Simulation summary

Calculations on the gas-phase reaction SiHCl3 → SiCl3 + H with PBE0-D3(BJ) (remark: not checked against measurements) yield an enthalpy of reaction at 298 K of 363.9 kJ/mol and a ΔrS at 298 K, 1 bar of 120 J/(mol K).

Calculations on the gas-phase reaction Pt(MeCp)Me3 + HF → PtMe3F + MeCpH with PBE0-D3(BJ) (remark: not checked against measurements) yield an enthalpy of reaction at 298 K of 128.8 kJ/mol and a molar reaction entropy Δ_rS_m at 298 K and 1 bar of 53 J/(mol K).

With r2SCAN-D4//ωB97X-D3(BJ), we obtain for the protonolysis reaction SiHCl3(g) + HCOOH(g) → SiCl3OCHO(g) + H2(g) a ΔH_rxn at 298 K of -77.2 kJ/mol.

Calculations on the gas-phase ligand exchange Ru(C2H5)Cp(CO)2 + Si2H6 → RuHCp(CO)2 + CH3CH2SiH2SiH3 with PBE0-D3(BJ)//ωB97X-D3(BJ) (remark: not checked against measurements) yield a ΔH_rxn at 298 K of -63.9 kJ/mol.

With r2SCAN-D4//PBE0-D3(BJ), we obtain for the gas-phase reaction MoCpH(CO)3 + NH3 → MoH(NH2)(CO)3 + CpH (remark: not checked against measurements) an enthalpy of reaction at 298 K of 213.1 kJ/mol.

Calculations on the gas-phase reaction TaH3Cp2 → TaHCp2 + H2 with rev-vdW-DF2//PBE0-D3(BJ) (remark: not checked against measurements) yield an enthalpy of reaction at 298 K of 132.7 kJ/mol.

Calculations on the gas-phase reaction SiH2Cl2 → SiH2Cl + Cl with rev-vdW-DF2//PBE0-D3(BJ) (remark: not checked against measurements) yield an enthalpy of reaction at 298 K of 446.8 kJ/mol.

Calculations on the gas-phase reaction Rh(Me-amd)(CO)2 → Rh(CO)2 + Me-amd (Me-amd: N,N'-dimethylacetamidinate) with r2SCAN-D4//PBE0-D3(BJ) (remark: not checked against measurements) yield an enthalpy of reaction at 298 K of 368.1 kJ/mol.

Calculations on the gas-phase reaction Pb(NEtMe)2 → PbH(NEtMe) + MeN=CHMe with r2SCAN-D4//PBE0-D3(BJ) (remark: not checked against measurements) yield an enthalpy of reaction at 298 K of 89.5 kJ/mol.

Calculations on the gas-phase reaction SiI3CH2CHCH2 → CH2CHCH2 + SiI3 with rev-vdW-DF2//PBE0-D3(BJ) (remark: not checked against measurements) yield an enthalpy of reaction at 298 K of 251.7 kJ/mol.

Calculations on gas-phase ligand exchange between Nb(CH3)3Cl2 and SiH2Cl2 to form Nb(CH3)2Cl3 and SiH2ClCH3 with PBE0-D3(BJ)//ωB97X-D3(BJ) (remark: not checked against measurements) yield a ΔH_rxn at 298 K of -65.9 kJ/mol.

With CCSD(T)//PBE0-D3(BJ), we obtain for the gas-phase reaction Li(NEtMe) → Li(NHMe) + C2H4 (remark: not checked against measurements) an enthalpy of reaction at 298 K of 83.5 kJ/mol.

Calculations on the gas-phase reaction Al(Me-amd)(CH3)2 → AlH(CH3)2 + CH3NC(CH3)NCH2 (Me-amd: N,N'-dimethylacetamidinate) with rev-vdW-DF2//PBE0-D3(BJ) (remark: the same calculation in ωB97M-V missed its lab check) yield an enthalpy of reaction at 298 K of 301.7 kJ/mol.

With ωB97M-V//ωB97X-D3(BJ), we obtain for the gas-phase oxidative addition Rh(EtCp) + Si2H6 → Rh(EtCp)(SiH3)2 (remark: this method missed its lab check on transition metals' reaction enthalpies; a species has a lower, rearranged form) a ΔH_rxn at 298 K of -217.5 kJ/mol, a reaction Gibbs energy Δ_rG at 100 °C and 1 bar of -146.4 kJ/mol, a reaction Gibbs energy Δ_rG at 200 °C and 1 bar of -127.3 kJ/mol, a reaction Gibbs energy Δ_rG at 300 °C and 1 bar of -108.4 kJ/mol and a reaction Gibbs energy Δ_rG at 400 °C and 1 bar of -89.6 kJ/mol.

With ωB97M-V//ωB97X-D3(BJ), we obtain for the protonolysis reaction SiH2I2(g) + N2H4(g) → SiHI2NHNH2(g) + H2(g) a ΔH_rxn at 298 K of -60.4 kJ/mol, a reaction Gibbs energy Δ_rG at 100 °C and 1 bar of -46.6 kJ/mol, a reaction Gibbs energy Δ_rG at 200 °C and 1 bar of -42.9 kJ/mol, a reaction Gibbs energy Δ_rG at 300 °C and 1 bar of -39.5 kJ/mol and a reaction Gibbs energy Δ_rG at 400 °C and 1 bar of -36.2 kJ/mol.

With PW6B95-D3(BJ)//ωB97X-D3(BJ), we obtain for the protonolysis reaction NbF5(g) + HCl(g) → NbClF4(g) + HF(g) (remark: the same calculation in ωB97M-V missed its lab check on transition metals' reaction enthalpies) a ΔH_rxn at 298 K of 26.0 kJ/mol.

With r2SCAN+rVV10//PBE0-D3(BJ), we obtain for the gas-phase reaction cyclo[C(CH2CH3)CH2CH2CH2CH] → cyclo[C(CH2)CH2CH2CH2CH] + CH3 an enthalpy of reaction at 298 K of 273.8 kJ/mol.

With ωB97M-V//PBE0-D3(BJ), we obtain for the gas-phase reaction Ir(MeCp)(cod) → Ir(cod) + MeCp (cod: 1,5-cyclooctadiene) (remark: not checked against measurements) an enthalpy of reaction at 298 K of 476.9 kJ/mol.

Calculations on the gas-phase reaction Cu(OMe) → CuH + HCHO with ωB97M(2)//PBE0-D3(BJ) (remark: not checked against measurements) yield an enthalpy of reaction at 298 K of 73.7 kJ/mol.

Calculations on the gas-phase reaction Hf(OMe)4 → HfH(OMe)3 + HCHO with ωB97M-V//PBE0-D3(BJ) (remark: not checked against measurements) yield an enthalpy of reaction at 298 K of 242.4 kJ/mol, a ΔG_r at 298 K and 1 bar of 195 kJ/mol, a ΔG_r at 500 K and 1 bar of 159 kJ/mol and a ΔG_r at 700 K and 1 bar of 123 kJ/mol.

Calculations on the gas-phase reaction MoH2Cp2 + Si(OH)(NH2)3 → MoH2(OSi(NH2)3)Cp + CpH (second reactant: a molecular model of a silanol on nitride; surface modeled: silicon nitride) with ωB97M-V//ωB97X-D3(BJ) (remark: not checked against measurements) yield a ΔH_rxn at 298 K of 131.8 kJ/mol, a reaction Gibbs energy Δ_rG at 100 °C and 1 bar of 127.5 kJ/mol, a reaction Gibbs energy Δ_rG at 200 °C and 1 bar of 127.3 kJ/mol, a reaction Gibbs energy Δ_rG at 300 °C and 1 bar of 127.3 kJ/mol and a reaction Gibbs energy Δ_rG at 400 °C and 1 bar of 127.6 kJ/mol.

Calculations on the gas-phase reaction Al(N(CH3)2)2(EtCp) → Al(N(CH3)2)2 + EtCp with r2SCAN+rVV10//PBE0-D3(BJ) (remark: not checked against measurements) yield an enthalpy of reaction at 298 K of 295.8 kJ/mol.

With PW6B95-D3(BJ)//ωB97X-D3(BJ), we obtain for the vapor-phase conversion of Pt(CH3)2(CO)2 into PtH(SiH3)(CH3)2(CO)2 via SiH4 oxidative addition (remark: the same calculation in ωB97M-V missed its lab check on transition metals' reaction enthalpies) a ΔH_rxn at 298 K of 39.3 kJ/mol.

With CCSD(T)//ωB97X-D3(BJ), we obtain for the protonolysis reaction TaF5(g) + HCl(g) → TaClF4(g) + HF(g) (remark: the same calculation in ωB97M-V missed its lab check on transition metals' reaction enthalpies) a ΔH_rxn at 298 K of 31.4 kJ/mol.

Calculations on the gas-phase reaction Al(CH2CHCH2)(N(CH3)2)2 → AlH(CH2CHCH2)(N(CH3)2) + CH3NCH2 with PBE0-D3(BJ) (remark: not checked against measurements) yield an enthalpy of reaction at 298 K of 174.4 kJ/mol and a ΔrS at 298 K, 1 bar of 172 J/(mol K).

Calculations on the gas-phase ligand exchange Co(CH2CHCH2)(CO)3 + AlH3 → CoH(CO)3 + AlH2(CH2CHCH2) with PBE0-D3(BJ)//ωB97X-D3(BJ) (remark: not checked against measurements) yield a ΔH_rxn at 298 K of 37.8 kJ/mol.

Calculations on the gas-phase reaction W(OiPr)5 → WH(OiPr)4 + Me2CO with ωB97M-V//PBE0-D3(BJ) (remark: not checked against measurements) yield an enthalpy of reaction at 298 K of 162.2 kJ/mol, a ΔG_r at 298 K and 1 bar of 104 kJ/mol, a ΔG_r at 500 K and 1 bar of 64 kJ/mol and a ΔG_r at 700 K and 1 bar of 24 kJ/mol.

With ωB97M-V//ωB97X-D3(BJ), we obtain for the vapor-phase conversion of CuI into CuHClI via HCl oxidative addition (remark: this method missed its lab check on transition metals' reaction enthalpies; a species has a lower, rearranged form; the path may end in a higher isomer of the product; a species is a high-lying triplet, not what would really form) a ΔH_rxn at 298 K of 156.7 kJ/mol, a reaction Gibbs energy Δ_rG at 100 °C and 1 bar of 196.1 kJ/mol, a reaction Gibbs energy Δ_rG at 200 °C and 1 bar of 206.6 kJ/mol, a reaction Gibbs energy Δ_rG at 300 °C and 1 bar of 217.1 kJ/mol and a reaction Gibbs energy Δ_rG at 400 °C and 1 bar of 227.5 kJ/mol.

With ωB97M-V//PBE0-D3(BJ), we obtain for the gas-phase reaction Al(C2H5)3 → Al(C2H5)2 + C2H5 (remark: not checked against measurements) an enthalpy of reaction at 298 K of 329.0 kJ/mol.

With ωB97M-V//ωB97X-D3(BJ), we obtain for the vapor-phase conversion of Ru(CO)3 into RuH(CH3O)(CO)3 via CH3OH oxidative addition (remark: this method missed its lab check on transition metals' reaction enthalpies) a ΔH_rxn at 298 K of -127.9 kJ/mol, a reaction Gibbs energy Δ_rG at 100 °C and 1 bar of -65.9 kJ/mol, a reaction Gibbs energy Δ_rG at 200 °C and 1 bar of -48.8 kJ/mol, a reaction Gibbs energy Δ_rG at 300 °C and 1 bar of -31.7 kJ/mol and a reaction Gibbs energy Δ_rG at 400 °C and 1 bar of -14.8 kJ/mol.

With r2SCAN-D4//PBE0-D3(BJ), we obtain for the gas-phase reaction Ba(OMe)2 → BaH(OMe) + HCHO (remark: not checked against measurements) an enthalpy of reaction at 298 K of 259.9 kJ/mol.

Calculations on the gas-phase reaction HN(CH3)2 → CH3NH + CH3 with ωB97M(2)//PBE0-D3(BJ) yield an enthalpy of reaction at 298 K of 344.9 kJ/mol.